Calculated properties

Formula & Symmetry & System & Method & Remark & Result \\
\hline
HfSiO4 & I41/amd & P on Si's site next to a vacancy of Hf & PBE0 & the host may rearrange around P_Si–v_Hf(+2); P_Si–v_Hf can rearrange into a lower defect; the host may rearrange around v_Hf(+1) & binding energy E$_{b}$ (positive means attraction) for (P$_\text{Si}$-V$_\text{Hf}$)$^{2+}$ from P$_\text{Si}^{+}$ + V$_\text{Hf}^{+}$ 0.35 eV \\
orthorhombic ordered Hg$_{0.25}$Zn$_{0.75}$Te & No. 31 & native tellurium interstitial (Te$_\text{i}$), in the growth that favours it most & r²SCAN+rVV10 with HSE06 band edges & - & midgap formation energy 2.15 eV \\
TmIr2 & Fd-3m & (100) surface, ending in Tm over 2 Ir & r²SCAN & - & work function φ 3.39 eV \\
tetragonal Ga$_{2}$GeTe & No. 122 & gallium monovacancy (V$_\text{Ga}$) & r²SCAN+rVV10 with HSE06 band edges & further charges may be stable & ZPL energy for hole capture by the -2 charge state 0.61 eV; d$_{FC}$ (hole capture, initial charge state -2) 0.13 eV; average phonon energy ⟨ħω⟩ for hole trapping at a defect of charge -2 15 meV; Huang–Rhys factor (lower bound) for hole capture in the -2 charge state 8.6; classical nonradiative hole-trapping barrier (defect charge -2 before capture) 0.44 eV; PL peak position for radiative hole capture by the -2 charge state 0.48 eV \\
InGa7O12 & P-1 & O vacancy, site 2i at 0.06 0.27 0.04 & r²SCAN with HSE06 band edges & further charges may be stable & (2+/0) CTL above the VBM 2.52 eV; (2+/0) CTL below the CBM 1.41 eV \\
Dy2OS2 & Pnma & interstitial O & r²SCAN with HSE06 band edges & further charges may be stable; 4f levels left out & (0/2-) CTL above the VBM 2.10 eV; (0/2-) CTL below the CBM 1.03 eV \\
Si & - & indium–carbon defect pair (In$_\text{Si}$–C$_\text{i}$) & HSE06 & shallow levels aren't counted & maximum stable charge 0 e; q$_{min}$ (most negative stable charge) -1 e \\
monoclinic Cs$_{4}$PbO$_{4}$ & No. 14 & (100) face, outermost layer CsO, subsurface Cs, from the bulk band edges & r²SCAN+rVV10 & - & ionization potential (IP) 3.61 eV \\